| compound | symmetry | method | result |
|---|---|---|---|
| Na₂HgGe₂S₆ | Cc | r²SCAN | occupied S 3p band center relative to the valence band maximum -2.04 eV |
| KCeAuS₃ | Cmcm | r²SCAN+rVV10 | occupied Au 5d band center relative to the valence band maximum -3.53 eV; electron occupation of the 3p subshell per sulfur atom 4.6; occupied S 3p band center relative to the valence band maximum -2.20 eV |
| KCoScBr₆ | C2 | r²SCAN+U+rVV10 | occupied Br 4p band center relative to the valence band maximum -1.51 eV |
| RbCuHfSe2S | Cmcm | r²SCAN | occupied Se 4p band center relative to the valence band maximum -3.07 eV; electron occupation of the 3p subshell per sulfur atom 4.9; occupied S 3p band center relative to the valence band maximum -3.79 eV |
| ZnInPS | R3m | r²SCAN | occupied P 3p band center relative to the valence band maximum -2.44 eV; electron occupation of the 3p subshell per sulfur atom 5.0; occupied S 3p band center relative to the valence band maximum -3.27 eV |
| LiTl₂ZnCl₅ | Cmc2₁ | r²SCAN+rVV10 | occupied Cl 3p band center relative to the valence band maximum -2.55 eV |
| Cu₂SnI₄ | C2/m | r²SCAN+rVV10 | occupied I 5p band center relative to the valence band maximum -2.99 eV |
| AgCd3PS6 | Cc | r²SCAN | occupied S 3p band center relative to the valence band maximum -2.54 eV |
| RbLa2AgTe4 | Cmcm | r²SCAN+rVV10 | occupied La 4f band center relative to the valence band maximum -1.01 eV; electron occupation of the 5s subshell per tellurium atom 1.7; occupied Te 5s band center relative to the valence band maximum -10.18 eV; electron occupation of the 5p subshell per tellurium atom 4.7; occupied Te 5p band center relative to the valence band maximum -1.69 eV |
| NaAgNpBr₆ | P-31c | r²SCAN+U | occupied Br 4p band center relative to the valence band maximum -1.71 eV |
| GaGeI | Cmcm | r²SCAN+rVV10 | occupied Ge 4p band center relative to the valence band maximum -3.46 eV; electron occupation of the 5p subshell per iodine atom 5.1; occupied I 5p band center relative to the valence band maximum -3.65 eV |
| CsEr2Cu3Se5 | Cmcm | r²SCAN | occupied Se 4p band center relative to the valence band maximum -3.18 eV |
| RbAgScCl₆ | C2 | r²SCAN+rVV10 | occupied Cl 3p band center relative to the valence band maximum -2.07 eV |
| Cs₃ThI₇ | Cm | r²SCAN+rVV10 | occupied I 5p band center relative to the valence band maximum -1.56 eV |
| Tl₂Pd₃PtS₆ | P-3m1 | r²SCAN | occupied Pt 5d band center relative to the valence band maximum -3.75 eV; electron occupation of the 3p subshell per sulfur atom 4.5; occupied S 3p band center relative to the valence band maximum -3.10 eV |
| ordered RbYSe₀.₅S₁.₅ | P3m1 | r²SCAN+rVV10 | occupied S 3p band center relative to the valence band maximum -1.76 eV |
| Rb₃Tl₂InCl₆ | C2/m | r²SCAN+rVV10 | occupied In 5s band center relative to the valence band maximum -1.92 eV; electron occupation of the 5p subshell per indium atom 0.7; electron occupation of the 3p subshell per chlorine atom 5.6; occupied Cl 3p band center relative to the valence band maximum -2.14 eV |
| Ba₄Cr₂TaS₉ | P321 | r²SCAN | occupied S 3p band center relative to the valence band maximum -3.69 eV |
| Rb4GaBr7 | C2 | r²SCAN+rVV10 | occupied Br 4p band center relative to the valence band maximum -1.43 eV |
| Ba₆Sn₇S₂₀ | C2/c | r²SCAN+rVV10 | occupied S 3p band center relative to the valence band maximum -1.73 eV |
| EuHI | P4/nmm | r²SCAN+rVV10 | occupied I 5p band center relative to the valence band maximum -4.19 eV |
| CsMoH2Br8 | P-1 | r²SCAN+U+rVV10 | occupied Br 4p band center relative to the valence band maximum -1.67 eV |
| RbLiPuTe₃ | Cmcm | r²SCAN+rVV10 | occupied Te 5s band center relative to the valence band maximum -9.88 eV; electron occupation of the 5p subshell per tellurium atom 4.6; occupied Te 5p band center relative to the valence band maximum -1.44 eV |
| BiSeCl | Pnma | r²SCAN+rVV10 | occupied Cl 3p band center relative to the valence band maximum -2.17 eV |